Simulation summary

HSE06 hybrid DFT run on AcOH(10-10) slab (space group R-3m, No. 166), d_slab = 7.2 Å (remark: doubtful: it includes the strain energy of another functional's geometry) finished: specific surface energy = 1.01 J m⁻²
MACE-MPA-0 (machine-learned potential) run on Mg2RuIn (space group P63/mmc), (0001) surface, 16.7 Å film finished: specific surface energy = 0.85 J m⁻²
AM05 run on CuMgAs(11-20) slab (space group P3m1, No. 156), d_slab = 4.1 Å (remark: doubtful: it includes the strain energy of another functional's geometry) finished: specific surface energy = 0.89 J m⁻²
HSE06 hybrid DFT run on Sc3S2 (space group R-3c), (0001) surface, 8.8 Å film (remark: doubtful: it includes the strain energy of another functional's geometry) finished: specific surface energy = 1.27 J m⁻²